Formula; Symmetry; System; Theory; Remark; Result
monoclinic Cl2O7Sm2Ta2; C2/m; -; r2SCAN meta-GGA; -; "strongest infrared line 220 cm-1; strongest infrared line's intensity 2752 km/mol; total infrared intensity 15995 km/mol; highest polar longitudinal frequency 916 cm-1"
γ-CuTi-type AgTi; -; at a temperature of 300 K; r2SCAN meta-GGA; -; "frequency below which heat is carried (50%) 112 cm-1; frequency below which heat is carried (90%) 230 cm-1"
Sr3ZnSb2O9; P-3m1; electrons; r2SCAN + spin-orbit coupling; -; "Seebeck coefficient at 900 K (doping 1e+18 per cm³) -456 μV/K; Seebeck coefficient at 900 K (doping 1e+19 per cm³) -262 μV/K; Seebeck coefficient at 900 K (doping 1e+20 per cm³) -101 μV/K"
rhombohedral cadmium dichloride; R-3m; at a temperature of 300 K; r2SCAN+rVV10; -; "frequency below which heat is carried (50%) 41 cm-1; frequency below which heat is carried (90%) 108 cm-1"
double perovskite IrMgO6Sm2; -; -; PBEsol+U; -; "strongest infrared line 597 cm-1; strongest infrared line's intensity 993 km/mol; total infrared intensity 7797 km/mol; highest polar longitudinal frequency 668 cm-1"
AgCuZnSnSe4; I-4; electrons; r2SCAN + spin-orbit coupling; The undoped crystal's own electrons and holes change the coefficient by 10 μV/K or more up to 10¹⁸ per cm³ at 600 K and up to 10¹⁹ at 900 K, and the second set's often at heavier doping and lower temperature too. Those values hang on the gap, and on giving electrons and holes the same relaxation time. r2SCAN usually makes a gap too narrow. HSE06 gives these bands a gap of 0.75 eV; "Seebeck coefficient at 300 K (doping 1e+18 per cm³) -123 μV/K; Seebeck coefficient at 300 K (doping 1e+19 per cm³) -52 μV/K; Seebeck coefficient at 300 K (doping 1e+20 per cm³) -55 μV/K"
monoclinic F8GeSn2; C2/m; holes; HSE06 + spin-orbit coupling; -; "Seebeck coefficient at 900 K (doping 1e+18 per cm³) 805 μV/K; Seebeck coefficient at 900 K (doping 1e+19 per cm³) 606 μV/K; Seebeck coefficient at 900 K (doping 1e+20 per cm³) 408 μV/K; Seebeck coefficient at 900 K (doping 1e+21 per cm³) 206 μV/K"
monoclinic Co5Ga; C2/m; -; DFT (PBEsol); -; "plasma energy (carriers by spin, majority) 4.3 eV; states at Fermi level (carriers by spin, majority) 0.20 per eV per atom; electron phonon coupling lambda (carriers by spin, majority) 0.11; transport electron phonon coupling (carriers by spin, majority) 0.12; plasma energy (carriers by spin, minority) 2.4 eV; states at Fermi level (carriers by spin, minority) 0.90 per eV per atom"
cubic BeTi; Pm-3m; electron transport; HSE06 + spin-orbit coupling; -; "Seebeck coefficient at 300 K (doping 1e+18 per cm³) 25 μV/K; Seebeck coefficient at 300 K (doping 1e+19 per cm³) 25 μV/K; Seebeck coefficient at 300 K (doping 1e+20 per cm³) 26 μV/K; Seebeck coefficient at 300 K (doping 1e+21 per cm³) 29 μV/K"
MgAl2Se4; I-4; electrons; r2SCAN + spin-orbit coupling; -; "Seebeck coefficient at 900 K (doping 1e+18 per cm³) -609 μV/K; Seebeck coefficient at 900 K (doping 1e+19 per cm³) -412 μV/K; Seebeck coefficient at 900 K (doping 1e+20 per cm³) -231 μV/K; Seebeck coefficient at 900 K (doping 1e+21 per cm³) -91 μV/K"
tetragonal ordered Ga0.5Al0.5Sb; I-42d; -; HSE06 + spin-orbit coupling; -; "undoped Seebeck coefficient (600 K) -324 μV/K; undoped Seebeck coefficient (900 K) -231 μV/K"
orthorhombic Mg2N4SrW; Pmn21; -; r2SCAN meta-GGA; -; static dielectric constant 9.9